Computed values

[r2SCAN] orthorhombic HfZrTiN3 [Imm2], neutral Ti-on-Hf antisite (Ti_Hf), 30-atom cell: density of states within about 0.4 eV of the Fermi level = 0.398 states/eV per atom
[PBE] CdI2-type platinum diselenide: density of states within about 0.4 eV of the Fermi level = 0.250 states/eV per atom